## omega-Ti, Pt<sub>Ti</sub> (14-fold site), 1-in-36 replacement
GGA-PBEsol results
ΔE<sub>sub</sub>: -1.6 eV

## Zr<sub>8</sub>C<sub>5</sub>N<sub>3</sub> [R-3m], B<sub>C</sub> (site 2 of 3), 1-in-10 replacement
SOGGA results
remark: doubtful: it includes the strain energy of another functional's geometry
ΔE<sub>sub</sub>: 0.9 eV

## Ni<sub>5</sub>InP [P4/mmm], Ag<sub>Ni</sub> (12-fold site), 1-in-20 replacement
vdW-DF-cx results
remark: doubtful: it includes the strain energy of another functional's geometry
ΔE<sub>sub</sub>: 0.8 eV

## MgYAl [P31m], Ga<sub>Al</sub> (next to 3 Mg and 6 Y), 1-in-9 replacement
HSE results
remark: doubtful: it includes the strain energy of another functional's geometry
ΔE<sub>sub</sub>: -0.6 eV

## Nb [Im-3m], Sb substituting for Nb, 1 in 54
MS-PBEl results
remark: doubtful: it includes the strain energy of another functional's geometry
ΔE<sub>sub</sub>: -1.0 eV

## Ti<sub>4</sub>GaGeN<sub>2</sub> [P-6m2], Zn<sub>Ga</sub>, 1-in-4 replacement
rev-vdW-DF2 results
remark: doubtful: it includes the strain energy of another functional's geometry
ΔE<sub>sub</sub>: 0.6 eV

## Cu<sub>2</sub>Cr<sub>3</sub>TaS<sub>8</sub> [P2/m], Co<sub>Cu</sub>, 1-in-4 replacement
r²SCAN+rVV10 results
remark: not the ground state
ΔE<sub>sub</sub>: -0.1 eV

## Co [Fm-3m], Ca<sub>Co</sub>, 1-in-27 replacement
SevenNet-l3i5 (machine-learned potential) results
ΔE<sub>sub</sub>: 1.8 eV

## Y<sub>5</sub>Ge<sub>3</sub>O [P6<sub>3</sub>/mcm], Sc<sub>Y</sub> (8-fold site), 1-in-20 replacement
HSE results
remark: doubtful: it includes the strain energy of another functional's geometry
ΔE<sub>sub</sub>: 0.0 eV

## rhombohedral Ba<sub>2</sub>BiTaO<sub>6</sub>, Sr<sub>Ba</sub>, 1-in-8 replacement
r²SCAN+D3(BJ) results
ΔE<sub>sub</sub>: 0.1 eV

## La2CuO4 [Cmce], Al substituting for Cu, 1 in 4
GGA-PBEsol results
ΔE<sub>sub</sub>: -5.2 eV

## LuAlO<sub>3</sub> [Imma], Cd<sub>Al</sub>, 1-in-8 replacement
r²SCAN results
remark: doubtful
ΔE<sub>sub</sub>: 8.8 eV